Simulation summary

Compound  Theory  Energy of Mn²⁺'s emission from r2SCAN+U [eV]
taaffeite (Mg3BeAl8O16)  r2SCAN+U, scaled to measurement  2.45